Simulation summary

Fr2LiPS4 (Fddd, orthorhombic)
functional: r²SCAN+rVV10
electrons per atom (filled shells, P 3p): 2.8
electrons per atom (filled shells, S 3p): 4.9
band centre from the valence band top (filled shells, S 3p): -1.73 eV

GaNiRh2 (Fm-3m, cubic)
functional: DFT-r2SCAN
electrons per atom (filled shells, Ga 4p): 2.3
band centre from the Fermi level (filled shells, Ga 4p): -4.18 eV

AsBFeNa3O7 (P21/m, monoclinic)
functional: r²SCAN+U
electrons per atom (filled shells, As 4p): 1.2
band centre from the valence band top (filled shells, As 4p): -5.61 eV
electrons per atom (filled shells, O 2p): 5.1
band centre from the valence band top (filled shells, O 2p): -2.99 eV

InLa2O7Sb (Imma, orthorhombic)
functional: DFT-r2SCAN
electrons per atom (filled shells, In 5p): 0.7
band centre from the valence band top (filled shells, In 5p): -2.95 eV
electrons per atom (filled shells, Sb 5s): 0.7
band centre from the valence band top (filled shells, Sb 5s): -7.91 eV
electrons per atom (filled shells, Sb 5p): 1.1
band centre from the valence band top (filled shells, Sb 5p): -4.54 eV